{"formula": "In₂Ga₄SbP₅", "sg": "Cm", "xc": "DFT (LDA)", "remark": "doubtful: it includes the strain energy of another functional's geometry", "mixing enthalpy with respect to Cmc21 InGa₂P₃ and Cmc21 InGa₂Sb₃ [meV per atom]": 41.48}